We ran rev-vdW-DF2 on adsorbed SiHCl₂ on Si-terminated Mo₃Si(110) carrying 17.7 pre-adsorbed Mo per nm² (periodic surface cell of 1.35 square nanometres) (remark: this method missed its lab check on clean surfaces; an adsorbed state may be short-lived) and found that its formation energy (against HCl(g), SiH4(g) and H2(g)) is -4.25 eV and its change in adsorption energy from the clean surface (positive if weaker) is -1.39 eV. When As_In point defect close to the HfO₂/InAs(001) interface, In-terminated on the InAs side (0.9 Å into the InAs from interface 2, the lower cation-terminated (001) face of InAs against HfO2, at a site bonded to 2 As + 2 O, Fermi level at the VBM of InAs, against grey As and tetragonal In) is calculated with r²SCAN (remark: one site in one model; not checked against measurements), the formation energy (charge +2) is 0.80 eV, the formation energy (charge +1) is 1.33 eV and the formation energy (charge 0) is 1.53 eV. When H at an interstitial site in amorphous In-Sn oxide (In:Sn = 1:1 at. ratio) (mean over sites, Fermi level at the conduction band minimum, against ½H₂) is calculated with HSE06 (relaxed in HSE06) (remark: a learned potential made the glass; not checked against measurements), the formation energy (charge +1) is -1.26 eV and the formation energy (charge -1, counting only the hydride at -1) is 1.67 eV. We ran rev-vdW-DF2 on AlH(CH₃) adsorbed on Al/Ni-terminated NiAl(110) precovered with 1.2 iPr-dad per nm² (1.64 nm² cell, iPr-dad: 1,4-diisopropyl-1,4-diazabutadiene) (remark: this method missed its lab check on clean surfaces) and found that its formation energy (against Al(s) and CH4(g)) is -0.46 eV.